| Crystal | Space group | System | experimental value | Functional | Remark | Result |
|---|---|---|---|---|---|---|
| FeCo4 | - | (0001) film, about 8 Å thick ({111} on the underlying cubic axes), with Pt for the outermost Co | - | vdW-DF2 | - | net spin moment 1.60 μB/atom |
| MgCu2In | P63/mmc | neutral Mg-on-In antisite, 32-atom cell | - | OFR2 | - | DOS near E_F (about ±0.4 eV) 0.308 states/eV per atom |
| ordered Ba0.5Sr0.5RuO3 | #121 | (100) slab, 11.1 Å thick | - | HSE06 hybrid DFT | doubtful | electron affinity 4.27 eV |
| YPtNi | #189 | - | - | r²SCAN+rVV10 | doubtful: it includes the strain energy of another functional's geometry | E_form -0.81 eV/atom |
| SrNiSi2 | #166 | - | - | DFT (PBEsol) | - | bulk modulus B_0 87 GPa |
| monoclinic nickel tungstate | - | phosphorus incorporated on the oxygen sublattice (P_O) (next to 1 Ni and 2 W), on 1 of 16 sublattice sites | - | r²SCAN+rVV10 | not the ground state; doubtful: it includes the strain energy of another functional's geometry | substitution energy 5.61 eV |
| BaVAsO6 | #149 | - | - | r2SCAN meta-GGA | - | E_form -2.31 eV/atom |
| MnCo | #51 | (100) slab, 5.8 Å thick | - | r²SCAN+SOC | - | net spin moment 2.52 μB/atom |
| Au5Al | #189 | (10-10) slab, 12.9 Å thick | - | r2SCAN meta-GGA | - | DOS near E_F (about ±0.2 eV) 0.308 states/eV per atom |
| PtAu3 | - | thin (11-20)-oriented layer, thickness ≈ 7 Å, indexed as {110} in the underlying cubic cell | - | DFT (PBEsol) | - | lattice parameter along the a axis 4.908 Å; cell parameter along the b axis 9.601 Å; nearest-neighbor distance averaged over all atoms 2.736 Å; separation of the outermost nuclei along the surface normal 5.663 Å |
| Ta3W3Mo2 | Immm | (100) surface, 8.0 Å film | - | HSE06 hybrid DFT | doubtful: it includes the strain energy of another functional's geometry | surface energy 3.93 J m⁻² |
| ordered In0.6Al0.4N | #166 | neutral nitrogen monovacancy (V_N) (site 3 of 3), 40-atom supercell | In0.6Al0.4N (alloy, P63mc): optical gap = 2.3 eV (film, 298 K, apparent gap, high residual carrier concentration, optical transmittance) | DFT-LDA | - | calculated widest band gap in the vicinity of the Fermi level 0.789 eV; calculated electronic gap between occupied and empty levels 0.000 eV |